Sr2TiFeO6 (P4/mmm) was studied in PET-OMat-S (machine-learned potential), where its frequency of the lowest Γ-point optical mode (negative values denote imaginary frequencies) equals 69.05 cm^-1.
Within PET-OMAD-S (machine-learned potential), Zr4NbN5 (#166) is found to have a frequency of the lowest Γ-point optical mode (negative values denote imaginary frequencies) of 108.2 cm^-1.
A free-standing 2D crystal of BiSbSe3 (biaxial strain ε_∥ = +1%) was studied in PBEsol, where its frequency of the lowest Γ-point optical mode (negative values denote imaginary frequencies) equals 45.76 cm^-1.
Within MACE-MPA-0 (machine-learned potential), La3Ti2FeO9 (#123) is found to have a frequency of the lowest Γ-point optical mode (negative values denote imaginary frequencies) of -77.62 cm^-1.